Simulation summary

Calculations on the S + Ga system (two neutral atoms in free space) (lowest state found, referenced to the free atoms) with scalar-relativistic LDA (remark: not checked against measurements) yield a pair potential V(r) at r = 1.1 Å of 43.51 eV, a pair potential V(r) at r = 1.2 Å of 26.81 eV, a pair potential V(r) at r = 1.3 Å of 15.44 eV, a pair potential V(r) at r = 1.4 Å of 7.761 eV, a pair potential V(r) at r = 1.5 Å of 2.683 eV and a pair potential V(r) at r = 1.6 Å of -0.577 eV.
With scalar-relativistic LDA, we obtain for the Mg + La system (two neutral atoms in free space) (lowest state found, referenced to the free atoms) (remark: not checked against measurements) a pair potential V(r) at r = 2 Å of 3.752 eV, a pair potential V(r) at r = 2.2 Å of 1.555 eV, a pair potential V(r) at r = 2.4 Å of 0.326 eV, a pair potential V(r) at r = 2.6 Å of -0.312 eV and a pair potential V(r) at r = 2.8 Å of -0.601 eV.
Calculations on the Br + Mo system (two neutral atoms in free space) (lowest state found, referenced to the free atoms) with scalar-relativistic LDA (remark: not checked against measurements) yield a pair potential V(r) at r = 2.2 Å of -3.805 eV.
Calculations on the Br + Sb system (two neutral atoms in free space) (lowest state found, referenced to the free atoms) with scalar-relativistic MP2 (remark: not checked against measurements; less sure, as one determinant describes the pair poorly) yield a pair potential V(r) at r = 0.4 Å of 5070.1 eV.
With scalar-relativistic PBE0, we obtain for the N + Lu system (two neutral atoms in free space) (lowest state found, referenced to the free atoms) (remark: not checked against measurements) a pair potential V(r) at r = 0.2 Å of 7933.1 eV, a pair potential V(r) at r = 0.25 Å of 4819.5 eV, a pair potential V(r) at r = 0.3 Å of 3131.7 eV, a pair potential V(r) at r = 0.35 Å of 2103.9 eV, a pair potential V(r) at r = 0.4 Å of 1447.6 eV and a pair potential V(r) at r = 0.45 Å of 1022.6 eV.
With scalar-relativistic r2SCAN, we obtain for the V + Pb system (two neutral atoms in free space) (lowest state found, referenced to the free atoms) (remark: not checked against measurements; r2SCAN's free V atom has a configuration that isn't the lowest in CCSD(T); lacks spin-orbit coupling, which matters here) a pair potential V(r) at r = 1 Å of 190.2 eV, a pair potential V(r) at r = 1.1 Å of 127.2 eV, a pair potential V(r) at r = 1.2 Å of 85.62 eV, a pair potential V(r) at r = 1.3 Å of 56.81 eV, a pair potential V(r) at r = 1.4 Å of 37.52 eV and a pair potential V(r) at r = 1.5 Å of 24.68 eV.
With scalar-relativistic Hartree-Fock, we obtain for the Fe + W system (two neutral atoms in free space) (lowest state found, referenced to the free atoms) (remark: not checked against measurements; lacks spin-orbit coupling, which matters here) a pair potential V(r) at r = 1 Å of 132.4 eV, a pair potential V(r) at r = 1.1 Å of 81.07 eV, a pair potential V(r) at r = 1.2 Å of 50.97 eV, a pair potential V(r) at r = 1.3 Å of 33.15 eV, a pair potential V(r) at r = 1.4 Å of 22.53 eV and a pair potential V(r) at r = 1.5 Å of 15.92 eV.
Calculations on an isolated pair of neutral B and Ca atoms (lowest electronic state found, relative to the separate atoms) with scalar-relativistic PBE0 (remark: not checked against measurements) yield a pair potential V(r) at r = 0.35 Å of 703.5 eV, a pair potential V(r) at r = 0.4 Å of 506.0 eV, a pair potential V(r) at r = 0.45 Å of 377.3 eV, a pair potential V(r) at r = 0.5 Å of 290.3 eV, a pair potential V(r) at r = 0.6 Å of 181.1 eV and a pair potential V(r) at r = 0.7 Å of 112.4 eV.
With scalar-relativistic CCSD(T), we obtain for an isolated pair of neutral F and Cu atoms (lowest electronic state found, relative to the separate atoms) (remark: not checked against measurements) a pair potential V(r) at r = 0.45 Å of 688.7 eV, a pair potential V(r) at r = 0.5 Å of 491.1 eV, a pair potential V(r) at r = 0.6 Å of 266.2 eV, a pair potential V(r) at r = 0.7 Å of 153.7 eV, a pair potential V(r) at r = 0.8 Å of 91.34 eV and a pair potential V(r) at r = 0.9 Å of 53.60 eV.
Calculations on an isolated system of two neutral cobalt atoms (lowest state found, referenced to the free atoms) with scalar-relativistic ωB97M-V (remark: not checked against measurements) yield a pair potential V(r) at r = 2 Å of -0.270 eV.
With scalar-relativistic CCSD(T), we obtain for the Co + Re system (two neutral atoms in free space) (lowest state found, referenced to the free atoms) (remark: not checked against measurements) a pair potential V(r) at r = 0.3 Å of 11010.9 eV and a pair potential V(r) at r = 0.35 Å of 7268.5 eV.
Calculations on an isolated pair of neutral Be and W atoms (lowest electronic state found, relative to the separate atoms) with scalar-relativistic PBE0 (remark: not checked against measurements; lacks spin-orbit coupling, which matters here) yield a pair potential V(r) at r = 0.7 Å of 158.6 eV, a pair potential V(r) at r = 0.8 Å of 95.88 eV, a pair potential V(r) at r = 0.9 Å of 58.48 eV, a pair potential V(r) at r = 1 Å of 36.18 eV, a pair potential V(r) at r = 1.1 Å of 23.00 eV and a pair potential V(r) at r = 1.2 Å of 15.23 eV.